## tetragonal FeMnS2 (space group P-4m2, #115), -1% biaxial strain in the (001) plane
DFT (LDA) results
remark: not the ground state; doubtful
volume: 15.2 Å³/atom

## tetragonal CoNi4Pt5 (space group P4/mmm, #123)
PET-OMat-S (machine-learned potential) results
volume: 13.3 Å³/atom

## Ta2Mo5 (space group I4/mmm)
HSE12s results
volume: 16.0 Å³/atom

## cubic iron monosilicide (FeSi) (space group Pm-3m, #221), -1.5% uniaxial strain along [001]
DFT-HSE06 results
volume: 9.9 Å³/atom

## rhombohedral tin monocarbide (SnC) (space group R3m, #160)
DFT-PBEsol results
volume: 15.9 Å³/atom

## rhombohedral CN4Nb5 (space group R-3m, #166)
DFT-r2SCAN results
volume: 10.9 Å³/atom

## tetragonal MnPSr (space group P4/nmm, #129)
DFT-HSE06 results
remark: doubtful
volume: 25.9 Å³/atom

## orthorhombic NbRb3Se2Te2 (space group Fmm2, #42)
DFT-PBEsol results
volume: 38.5 Å³/atom

## Mg4SSe3 (space group Pmm2)
DFT-PBEsol results
volume: 25.2 Å³/atom

## monoclinic C2H6Se6 (space group P2_1/c, #14)
r2SCAN+D3(BJ)-ATM results
volume: 18.8 Å³/atom

## tetragonal Bi4CuPd3Sr2 (space group P-4m2, #115)
DFT-HSE06 results
volume: 25.3 Å³/atom

## orthorhombic Ru2Ta3W3 (space group Immm, #71)
DFT-PBEsol results
volume: 15.8 Å³/atom